Calculated properties

* NaIrSeS [Cm, no. 8]: r2SCAN+SOC energy of mixing ΔE_mix (reference states: NaIrS2 and NaIrSe2, both in space group R-3m) 9.637 meV/atom
* Na3Ir3Se5S [Cm, no. 8]: DFT-LDA (remark: doubtful: it includes the strain energy of another functional's geometry) energy of mixing ΔE_mix (reference states: NaIrS2 and NaIrSe2, both in space group R-3m) 5.229 meV/atom